[RPBE//r²SCAN+rVV10] fluorinated (1̄11) facet of m-HfO₂ carrying 18.3 F per square nanometre, ligand transfer F* + Zn(C2H5)2 → C2H5* + ZnF(C2H5), which hands C2H5 to a top Hf atom (originally bonded to 5 F and 3 O), periodic surface cell, 1.31 nm² in area (remark: r2SCAN+rVV10 missed its lab check on barriers; a higher saddle may lie on the way; the starting site has a lower form; the surface is metastable, as it has a lower form): activation barrier (from the adsorbed state) = 0.30 eV, transition-state energy (relative to the separated reactants) = 0.68 eV, reverse barrier (from the adsorbed products) = 0.05 eV, overall barrier (largest rise from any state to a later one, desorption included) = 1.30 eV
[HSE06-D3(BJ)//r²SCAN+rVV10] a-SiO₂ slab with 4.1 surface OH per nm², reaction OctSH → C8H17S* + H* (by S-H scission, opening one of the surface's Si-O bonds; OctSH = 1-octanethiol), 2.90 nm² of surface per supercell (remark: r2SCAN+rVV10 missed its lab check on barriers; a lower path may exist; one patch of a glass that a learned potential made; the slab has a lower form): activation barrier (from the adsorbed state) = 1.91 eV, transition-state energy (relative to the separated reactants) = 0.73 eV
[ωB97M-V//r²SCAN+rVV10] Si(001)-(2×1) with all other surface sites capped by H, reaction AsH2C(CH3)3(g) → AsHC(CH3)3* + H* (dissociative adsorption; AsHC(CH3)3 goes to the Si atom and H to the Ge atom) at the two atoms of one dimer (bare Si and bare Ge), slab model with a 2.36 nm² lateral cell (remark: r2SCAN+rVV10 missed its lab check on barriers): activation barrier (from the adsorbed state) = 0.87 eV, transition-state energy (relative to the separated reactants) = -0.60 eV, reverse barrier = 1.92 eV
[optB88-vdW//r²SCAN+rVV10] a-Si₃N₄ slab terminated by NH₂ (4.3 nm⁻²) and NH (4.3 nm⁻²), reaction N-H* + Ru(cymene)(chd) → N-Ru(chd)(cymene·H)* (Ru(cymene)(chd) = (1,3-cyclohexadiene)(p-cymene)ruthenium), 1.16 nm² of surface per supercell (remark: r2SCAN+rVV10 missed its lab check on barriers; a lower path may exist; crowded by its periodic images; its edge-sharing tetrahedra may be unusually reactive; one patch of a glass that a learned potential made; the saddle may be that of another motion; the slab has a lower form): activation barrier (from the adsorbed state) = 1.60 eV, transition-state energy (relative to the separated reactants) = 0.39 eV
[RPBE//r²SCAN+rVV10] clean bixbyite In₂O₃(111), ligand transfer O* + CCl4 → O-CCl3* + Cl*, which hands Cl to a top In atom (originally bonded to 5 O), periodic surface cell, 1.78 nm² in area (remark: not checked against measurements; a lower path may exist; the ligand ends on another atom): activation barrier (from the adsorbed state) = 0.47 eV, transition-state energy (relative to the separated reactants) = 0.75 eV, reverse barrier = 2.17 eV, overall barrier (largest rise from any state to a later one) = 0.75 eV
[optB88-vdW//r²SCAN+rVV10] Cu₂O(100) with 5.6 bridging OH/nm² (model of native copper oxide), reaction MoO2Br2 → MoO2Br* + Br* (with one of the surface's OH pulled off it and onto the Mo), 1.43 nm² of surface per supercell (remark: r2SCAN+rVV10 missed its lab check on barriers; an electron probably moves on adsorption; its electronic state is in doubt): activation barrier (from the adsorbed state) = 0.34 eV
[rev-vdW-DF2//r²SCAN+rVV10] bare Mo(110) surface, reaction AlMe* → Al* + Me* (further dissociation; following AlMe3 → AlMe2* + Me* and then AlMe2* → AlMe* + Me*; the grafted Al is bonded to four Mo of the surface), slab model with a 1.12 nm² lateral cell (remark: not checked against measurements): activation barrier = 0.73 eV
[r²SCAN+rVV10] adsorbate-free Ge(100)-p(2×2), buckled dimers, etch step (*Ge)2(*GeCl)GeCl → the surface without it + GeCl2(g) (GeCl2 leaving, with its neighbour's Cl; once the site has reacted with 1 Cl2), periodic surface cell, 1.28 nm² in area (remark: this method missed its lab check on barriers; a higher saddle may lie on the way; for the first to leave a perfect terrace; it's only for a move to another site; other bonds change too; the saddle covers only part of the step; the saddle may be that of another motion): activation barrier = 2.47 eV, reverse barrier (from an intermediate) = 0.64 eV, overall barrier (largest rise from any state to a later one, desorption included) = 3.84 eV
[HSE06-D3(BJ)//r²SCAN+rVV10] Si(100)(2×1) with two Cl atoms per dimer (one on each Si), etch step (*O)(*Si)(*SiCl)SiCl + HCl(g) → (*Si)(*SiCl)SiCl2···*OH (HCl adding across the Si-O back bond; O inserted in one of its back bonds), simulation box with 1.18 nm² in-plane area (remark: r2SCAN+rVV10 missed its lab check on barriers): activation barrier (from the adsorbed state) = 1.30 eV, transition-state energy (relative to the separated reactants) = 1.13 eV, reverse barrier = 0.04 eV, overall barrier (largest rise from any state to a later one) = 1.30 eV
[r²SCAN+rVV10] NiAl(110) with 1.1 Cl per nm² on its terrace, etch step *AlCl2 + *Cl → AlCl3(g) (the Al is an adatom, and takes Cl from the terrace), 0.92 nm² cell (remark: not checked against measurements; a higher saddle may lie on the way): activation barrier = 0.26 eV, reverse barrier (from the adsorbed products) = 0.12 eV, overall barrier (largest rise from any state to a later one, desorption included) = 1.72 eV
[RPBE//r²SCAN+rVV10] adsorbate-free GaAs(001)-β2(2×4), reaction 2 P (top layer) → P2(g) + a dimer vacancy (desorption of a group V dimer) at the two atoms of one dimer (bare P and bare P), top-layer dimer, 2.55 nm² cell (remark: not checked against measurements; a lower path may exist; no saddle was found): activation barrier = 2.18 eV
[r²SCAN+rVV10] hydroxylated α-Al₂O₃ substrate, (0001) face, bridging OH site density 15.3 nm⁻², reaction O-H* + SiH3(NiPr2) → O-SiH3* + HNiPr2 (first ligand exchange), slab model with a 1.37 nm² lateral cell (remark: this method missed its lab check on barriers): activation barrier (from the adsorbed state) = 0.98 eV, transition-state energy (relative to the separated reactants) = 0.32 eV, reverse barrier (from the adsorbed products) = 1.54 eV, overall barrier (largest rise from any state to a later one, desorption included) = 0.98 eV
[optB88-vdW//r²SCAN+rVV10] clean TiN(100) surface, reaction MoO2Cl2 → MoO2Cl2* (between the inhibitors) at a full inhibitor layer of benzotriazole (bound by benzotriazole → C6H4N3* + ½ H2; 5.0 per nm²), less one molecule per cell,, 1.78 nm² of surface per supercell (remark: not checked against measurements; its electronic state is in doubt; the top may be a constrained point on the way into the layer): activation barrier (from the adsorbed state) = 1.09 eV
[r²SCAN+rVV10] Ir(111) + 1.0 F nm⁻² (terrace), etch step *IrF2 + *F → IrF3(g) (the Ir is an adatom, and takes F from the terrace), periodic surface cell, 1.02 nm² in area (remark: not checked against measurements; a higher saddle may lie on the way; the saddle may be that of another motion): activation barrier = 0.13 eV, reverse barrier (from the adsorbed products) = 0.61 eV
[ωB97M-V//r²SCAN+rVV10] GaN(0001), with three Cl for every four top Ga atoms, etch step *GaCl2 + HF(g) → *GaCl2-F + H (on 1 N) (HF splitting its H-F bond), 1.05 nm² cell (remark: not checked against measurements; a barrierless path may exist; a higher saddle may lie on the way; the polar slab has an unscreened field; the saddle covers only a later part of the step): activation barrier (from the adsorbed state) = 1.56 eV, transition-state energy (relative to the separated reactants) = 1.14 eV, overall barrier (largest rise from any state to a later one) = 1.56 eV
[r²SCAN+rVV10] amorphous SiBCN with 8 at.% H (Si₂₈B₂₄N₅₄C₈H₁₀ model), reaction B-N + NH3 → B-NH2 + H-N of one molecule with one B-N bond, B–N scission at a site chosen as representative, 1.58 Å bond, target B bound to 3 N, leaving-group N shared by 3 B and 1 Si at 103°, 106° and 136° to the cleaved bond (remark: barely checked against measurements; the glass is a bond-switching model; other bonds change too; this glass's gap and easiest reactions may be those of defects; probably about 0.2 eV too low, to judge by coupled cluster on molecules; includes the molecule's move from another atom, where it may react more easily): activation barrier (from the molecule's lowest state beside the bond) = 2.14 eV
[PBE0-D3(BJ) on r²SCAN+rVV10 geometries] amorphous SiO₂ (OH/Si = 1/6, modeled as Si₃₆O₇₅H₆), reaction Si-OH + NH3 → Si-NH2 + H2O of one molecule with one Si-OH bond, at the bond giving the lowest saddle point located (remark: barely checked against measurements; the glass is a bond-switching model; probably about 0.2 eV too low, to judge by coupled cluster on molecules): activation barrier (from the molecule's lowest state beside the bond) = 1.11 eV
[rev-vdW-DF2//r²SCAN+rVV10] bare Ru(0001), reaction PhPO3H2 → C6H6O3P* + H* (by C-H scission; PhPO3H2 = phenylphosphonic acid), 1.01 nm² cell (remark: r2SCAN+rVV10 missed its lab check on barriers): activation barrier (from the adsorbed state) = 0.80 eV, transition-state energy (relative to the separated reactants) = -2.50 eV
[rev-vdW-DF2//r²SCAN+rVV10] bare r-TiO₂(110) (r = rutile), etch step *TiBr + HBr(g) → *TiBr-Br + H (on 1 O) (HBr splitting its H-Br bond; once the site has reacted with 1 HBr), periodic surface cell, 1.15 nm² in area (remark: not checked against measurements; a barrierless path may exist; a higher saddle may lie on the way; a lower path may exist; sensitive to the slab's thickness; the saddle covers only a later part of the step): activation barrier (from the adsorbed state) = 0.18 eV, transition-state energy (relative to the separated reactants) = -0.10 eV, overall barrier (largest rise from any state to a later one) = 0.18 eV
[rev-vdW-DF2//r²SCAN+rVV10] Si(001)-(2×1) with all other surface sites capped by H, reaction Cl* + H* → HCl(g) (recombinative desorption) at neighbouring atoms of two dimers in one row (Si-Cl and C-H), slab model with a 2.36 nm² lateral cell (remark: r2SCAN+rVV10 missed its lab check on barriers; a higher saddle may lie on the way; a lower path may exist; other bonds change too; the saddle may be that of another motion; the surface rearranged as it relaxed): activation barrier = 3.27 eV, reverse barrier (from the adsorbed products) = 0.07 eV, overall barrier (largest rise from any state to a later one, desorption included) = 3.46 eV
[rev-vdW-DF2//r²SCAN+rVV10] clean Si(001)-2×1 with one Ga atom just underneath the site, reaction SiH3CH3(g) → SiH2CH3* + H* (dissociative adsorption) at the two atoms of one dimer (bare Si and bare Si), slab model with a 2.36 nm² lateral cell (remark: r2SCAN+rVV10 missed its lab check on barriers): activation barrier (from the adsorbed state) = 0.42 eV, transition-state energy (relative to the separated reactants) = -0.12 eV, reverse barrier = 1.95 eV, overall barrier (largest rise from any state to a later one) = 0.42 eV
[r²SCAN+rVV10] Rh(111) + 1.0 F nm⁻² (terrace), etch step *RhF + *F → RhF2(g) (the Rh is an adatom, and takes F from the terrace), periodic surface cell, 0.99 nm² in area (remark: not checked against measurements; a higher saddle may lie on the way; r2SCAN+rVV10's magnetism here may be an artefact): activation barrier = 0.20 eV, reverse barrier (from the adsorbed products) = 0.57 eV
[RPBE//r²SCAN+rVV10] clean In-adatom InN(0001)-(2×2) surface, reaction H2(g) → H* + H* (dissociative adsorption; H goes to the In adatom and H to the In rest atom) at an adatom and the nearest rest atom (bare In and bare In), slab model with a 1.30 nm² lateral cell (remark: r2SCAN+rVV10 missed its lab check on barriers; the path was followed in a higher electronic state): activation barrier (from the adsorbed state) = 0.71 eV, reverse barrier = 1.08 eV, overall barrier (largest rise from any state to a later one) = 0.78 eV
[RPBE//r²SCAN+rVV10] clean AlAs(110) surface, reaction In (adatom) + Al (top layer) → In (top layer) + Al (adatom) (an adatom's exchange into the top layer), slab model with a 1.36 nm² lateral cell (remark: not checked against measurements): activation barrier = 1.57 eV, reverse barrier = 0.39 eV
[r²SCAN+rVV10] amorphous WO₃, OH coverage 4.1 nm⁻² (native WOx model), reaction Ru(acac)2(CO)2 → Ru(acac)(CO)2* + acac* (Ru(acac)2(CO)2 = bis(acetylacetonato)dicarbonylruthenium), 1.46 nm² of surface per supercell (remark: this method missed its lab check on barriers; one patch of a glass that a learned potential made): activation barrier (from the adsorbed state) = 2.30 eV, transition-state energy (relative to the separated reactants) = 1.03 eV
[rev-vdW-DF2//r²SCAN+rVV10] otherwise clean GaAs(110) surface, reaction CH3* + H* → CH4(g) (recombinative desorption) at two bonded surface atoms (Ga-CH3 and As-H), slab model with a 1.35 nm² lateral cell (remark: r2SCAN+rVV10 missed its lab check on barriers; a higher saddle may lie on the way): activation barrier = 1.45 eV, reverse barrier (from the adsorbed products) = 1.88 eV
[ωB97M-V//r²SCAN+rVV10] AlN(0001) fully covered by NH₂ and NH₃ in a 3:1 ratio, one per top Al site, reaction N-H* + Si(nPr)(OMe)3 → N-Si(nPr)(OMe)2* + MeOH (Si(nPr)(OMe)3 = trimethoxy(propyl)silane), 1.00 nm² of surface per supercell (remark: r2SCAN+rVV10 missed its lab check on barriers; a higher saddle may lie on the way; the polar slab has an unscreened field): activation barrier (from the adsorbed state) = 1.73 eV, transition-state energy (relative to the separated reactants) = 0.82 eV
[HSE06-D3(BJ)//r²SCAN+rVV10 with a ωB97M-V cluster correction] hydrogen-passivated silicon (001) 2×1 surface at −1.5% strain parallel to the surface, reaction Sn (second layer) + Si (top layer) → Sn (top layer) + Si (second layer) (direct exchange between the top two layers; the two bonded atoms swap places directly, with no adatom or vacancy to help), slab model with a 2.29 nm² lateral cell (remark: not checked against measurements): activation barrier = 3.37 eV, reverse barrier = 3.34 eV
[rev-vdW-DF2//r²SCAN+rVV10] Cu(100) + 1.0 Cl nm⁻² (terrace), etch step *CuCl + *Cl → CuCl2(g) (the Cu is an adatom, and takes Cl from the terrace), periodic surface cell, 1.01 nm² in area (remark: not checked against measurements; a higher saddle may lie on the way): activation barrier = 0.16 eV, reverse barrier (from the adsorbed products) = 0.18 eV
[RPBE//r²SCAN+rVV10] (011̄2) GaF₃ at the fivefold site, ligand transfer F* + Si(CH3)4 → CH3* + SiF(CH3)3, which hands CH3 to a top Ga atom (originally bonded to 5 F), periodic surface cell, 2.01 nm² in area (remark: r2SCAN+rVV10 missed its lab check on barriers): activation barrier (from the adsorbed state) = 0.79 eV, transition-state energy (relative to the separated reactants) = 0.87 eV, reverse barrier (from the adsorbed products) = 1.07 eV, overall barrier (largest rise from any state to a later one, desorption included) = 0.87 eV